compound	case	functional	remark	result
amorphous indium-gallium oxide (2:1 In:Ga)	O atom (bonded to 4 In at 2.07 to 2.34 Å), defect-free, quenched sample 2	LAK on r²SCAN geometries	such values missed their lab check; a learned potential made the glass	¹⁷O quadrupole coupling C_Q (eQV_zz/h) 2.39 MHz
TiBr4 + BCl3 → TiBr3Cl + BBrCl2 (gas-phase ligand exchange)	-	PBE0-D3(BJ)//ωB97X-D3(BJ)	not checked against measurements	TS enthalpy at 298 K relative to separated reactants (singlet pathway, step 1 of 2) 30.7 kJ mol⁻¹
hexagonal 2H-MoSe2 (P63/mmc) with Mo sites 2% occupied by Ta (3.2×10²⁰ dopants/cm³)	bulk layered crystal, periodic array of neutral dopants, at the undoped r2SCAN+rVV10 lattice, no spin-orbit coupling	TASK on r²SCAN+rVV10 geometries	not checked against measurements	relative band velocity at E_F (doped/undoped, with the dopant-array band-folding correction) 0.96; spectral weight of the band crossing E_F after unfolding 79 %; Ta character of the band at the Fermi surface 4.3 %; host band weight on the substitution site before doping (at the Fermi surface) 1.4 %
gaseous GeMe3(SMe)	name: (methanethiolato)trimethylgermane	ωB97M-V//ωB97X-D3(BJ)	not checked against measurements	vertical ionization energy 8.46 eV; ionization energy (adiabatic) 8.17 eV
O interstitial in amorphous In-Ga-Zn-O (In:Ga:Zn = 1:4:1)	at a site where it rests at charge 0 as a peroxide ion, with O bonded to Ga at 1.84 Å, Zn at 2.04 Å, and O bonded to In at 2.22 Å, Ga at 2.28 Å	HSE06 hybrid DFT	a learned potential made the glass; not checked against measurements, and a related check on crystals missed; the RPA puts such levels lower in energy; one site in one model; includes a lasting rearrangement of the glass	(-2/0) transition level below the conduction band 1.57 eV
rutile TiO2 with 2 Ti replaced by Al and 1 oxygen vacancy in a supercell of 8 formula units	lowest arrangement found, (110) film strained 50% of the way to the lattice of MoO2, space group Cm, the ideal rutile cell's axes a ≤ b	r²SCAN+rVV10	not checked against measurements; undoped rutile TiO2 comes out much too soft; includes local shifts around the defects	mean polar displacement Δ_Ti along a 0.026 angstrom; mean Ti polar displacement ⟨u_b⟩ 0.026 angstrom; mean Ti polar displacement along the c axis 0.035 angstrom
hydroxylated bixbyite In2O3(111) surface with a bridging OH density of 3.4 nm⁻²	reaction O-H* + Hf(NEtMe)4 → O-Hf(NEtMe)3* + HNEtMe (first ligand exchange), 1.78 nm² cell	RPBE//r²SCAN+rVV10	not checked against measurements	energy of adsorption before reaction, with negative values for bound states 1.05 eV; reaction energy after desorption of the gaseous product, relative to the separated reactants 0.69 eV; E_rxn at the most stable site found (separated products vs. separated reactants) -0.32 eV; reaction energy excluding product desorption (separated reactants to adsorbed products) 0.72 eV; energy of desorption of the gaseous product -0.03 eV
wz-Al0.67Sc0.33N with a cation-site Y concentration of 16.7%	(0001) film at -3% biaxial strain, one quasi-random Al24Sc16Y8N48 cell	r²SCAN+rVV10	-	average Z*_Born(Al) for directions perpendicular to c 2.67 e; average cc component of the Born effective charge tensor of Al 2.69 e; average Z*_Born(Sc) for directions perpendicular to c 3.06 e; average cc component of the Born effective charge tensor of Sc 3.24 e; average Z*_Born(Y) for directions perpendicular to c 3.27 e; average cc component of the Born effective charge tensor of Y 3.35 e
Hf/N-terminated HfN(100) with adsorbed Hf(NH2)Br	-	optB88-vdW//rev-vdW-DF2	the same calculation in rev-vdW-DF2 missed its lab check; the program warned about an electronic state	formation energy relative to Hf(s), HBr(g), NH3(g) and H2(g) -3.69 eV
reaction 33/5 Al3Sc(s) + ScCp3(g) → 99/20 Al4C3(s) + 1/20 Sc2C3(s) + 15/2 ScH2(s)	-	optB88-vdW//rev-vdW-DF2	this method missed its lab check, putting depositions too far uphill	electronic reaction energy ΔE_r -12.72 eV; Gibbs free energy change at 200 °C for gaseous reactants and products each at 1 bar -12.27 eV; Gibbs free energy change at 300 °C for gaseous reactants and products each at 1 bar -11.81 eV; Gibbs free energy change at 400 °C for gaseous reactants and products each at 1 bar -11.37 eV
gaseous In(hfac)⁻	doublet, anion of: (hexafluoroacetylacetonato)indium	ωB97X-D3(BJ)	-	Hirshfeld charge on In 0.20 e; Hirshfeld charge on the hexafluoroacetylacetonato ligand -1.2 e; Hirshfeld spin on In 0.01; Hirshfeld spin population on the hexafluoroacetylacetonato ligand 0.99
polar orthorhombic (Pca21) Hf0.5Zr0.5O2 with La on 6.25% of the cation sites and compensating vacancies on 1.56% of the O sites	(001) film at -2% biaxial strain, one quasi-random Hf15Zr15La2O63 cell, uniform polarization reversal through the tetragonal structure	r²SCAN+rVV10	the tetragonal structure is distorted	average anion displacement relative to the cations 0.536 angstrom; path-averaged dynamical charge of the anion -2.04 e
Si(110) with a single hydrogen atom chemisorbed on each first-layer silicon atom	etch step (*Si)SiCl3 → *SiCl + SiCl2(g) (SiCl2 leaving; once the site has reacted with 2 HCl), 1.25 nm² cell	RPBE//r²SCAN+rVV10	r2SCAN+rVV10 missed its lab check on desorption; may include the relief of strain in an etched pit	reaction energy E_rxn with the separated products as the final state -1.53 eV
the gas-phase abstraction MoF6 + H → MoF5 + HF	-	transition-state theory with Eckart tunneling on ωB97M-V//ωB97X-D3(BJ)	not checked against measurements	high-pressure-limit log₁₀(reaction efficiency per collision) at 100 °C -5.6; high-pressure-limit log₁₀(reaction efficiency per collision) at 200 °C -4.7; high-pressure-limit log₁₀(reaction efficiency per collision) at 300 °C -4.1; high-pressure-limit log₁₀(reaction efficiency per collision) at 400 °C -3.6
aqueous conversion of [Ag(C3H4N2)(H2O)3]⁺ (roughly tetrahedral, singlet, ligand bound by 1 ring N, protonated at ring N) to [Ag(C3H4N2)(H2O)2]⁺ (T-shaped, singlet, ligand bound by 1 ring N, protonated at ring N)	balanced by liquid water; ligand, in any protonation state: pyrazole	PBE0-D3(BJ)/SMD//B3LYP-D4 with no outer waters	not checked against measurements	standard free energy change ΔG° at 25 °C -10.3 kJ mol⁻¹
adatom of calcium on the R-3m CaSi2(10-11) surface with a top layer of both calcium and silicon	ideal cut, lowest-energy termination	RPBE	not checked against measurements; uses lower magnetic states in which it wasn't relaxed; this ideal face wouldn't be stable in equilibrium	effective formation energy (stoichiometric bulk reference, 300 °C) 0.47 eV